Calculated properties

We ran r²SCAN on r²SCAN+rVV10 geometries on an m-Hf₀.₅Zr₀.₅O₂ (001) slab in vacuum (P21/c, 6 cation layers) (Hf and Zr in alternate planes, 2×1 cell, bare, doped with 1 La for Hf and 1 interstitial H per 53 Å² cell, dopants in the outermost cation layer at the face with the lower vacuum level before doping) (remark: the same calculation in r2SCAN+rVV10 missed its lab check) and found that its segregation energy from the film's middle (negative if favorable) is -2.654 eV per La.